Computed values

Formula & Symmetry & Theory & Remark & E_f [eV/atom] \\
\hline
Cd2Te3Zn & No. 9 & r²SCAN & - & -0.56 \\
BaAu4As2 & C2/m & AM05 & doubtful: it includes the strain energy of another functional's geometry & -0.22 \\
Au4Ca3Ge2 & No. 12 & optB88-vdW & doubtful: it includes the strain energy of another functional's geometry & -0.74 \\
C3GeS3Si2Zn3 & No. 157 & GGA-PBEsol & - & -0.13 \\
Bi2InPd6 & No. 189 & HSE06 & doubtful: it includes the strain energy of another functional's geometry & -0.54 \\
CdCo2Li4MgN4 & No. 6 & HSE06 & not the ground state & -0.29 \\
Ca2SrZn2 & No. 139 & PET-OMAD-S (machine-learned potential) & - & -0.09 \\
MgZnGeSi2O8 & Cm & GGA-PBEsol & - & -2.32 \\
As4Co4Fe2MnTa & No. 6 & r²SCAN+rVV10 & doubtful: it includes the strain energy of another functional's geometry & -0.23 \\
As5GaIn4 & No. 82 & MACE-MPA-0 (machine-learned potential) & - & -0.26 \\
ZrTiSn2Se8 & P2 & rev-vdW-DF2 & - & -0.74 \\
As2Cs3Na2Rb & No. 156 & r²SCAN & - & -0.47 \\
Sc4TaN5 & Immm & LDA & doubtful: it includes the strain energy of another functional's geometry & -2.47 \\
PtY3Zn2 & No. 164 & HSE06 & doubtful: it includes the strain energy of another functional's geometry & -0.73 \\
KYSiS4 & P21 & GGA-PBEsol & - & -1.47 \\
K2SnSeTe & P21/m & PET-OMAD-S (machine-learned potential) & - & -0.82 \\
Ge2Pd3SiTi3 & No. 189 & LDA & doubtful: it includes the strain energy of another functional's geometry & -0.80 \\
FeNi7Pt4 & No. 2 & r²SCAN & - & -0.13 \\
BiSbSe2Te & No. 160 & PET-OMAD-S+D3(BJ) (machine-learned potential) & - & -0.24 \\
Ba3CaSeTe3 & No. 38 & HSE06 & - & -2.01 \\
Au2InSb & No. 166 & PET-MAD-S 1.6 (machine-learned potential) & - & -0.07 \\
CoGa2Ti6 & No. 189 & r²SCAN & - & -0.38 \\
CaSn2 & R-3m & LDA & doubtful: it includes the strain energy of another functional's geometry & -0.54 \\
CdMg2O3 & No. 15 & PBEsol+D3(BJ) & doubtful: it includes the strain energy of another functional's geometry & -2.22 \\
LaRh4Sc5 & No. 123 & r²SCAN+SOC & doubtful: it includes the strain energy of another functional's geometry & -0.85 \\
Au4Ba2Ge3Zn & No. 115 & mBEEF & doubtful: it includes the strain energy of another functional's geometry & -0.64 \\
Ba2MgBi2 & Cmc21 & mBEEF & doubtful: it includes the strain energy of another functional's geometry & -0.93 \\
Pb3S8Sn3Zn2 & No. 8 & LDA & doubtful: it includes the strain energy of another functional's geometry & -0.68 \\
HfPd2Zr3 & No. 99 & MS-PBEl & doubtful: it includes the strain energy of another functional's geometry & -0.53 \\
Sr3CaCu2Sb2 & P-4m2 & HSE06 & - & -0.63 \\
Mn(dca)2 & No. 136 & r²SCAN & not the ground state & 0.14 \\
LaMn4Sn4Y2 & No. 71 & GGA-PBEsol & - & -0.29 \\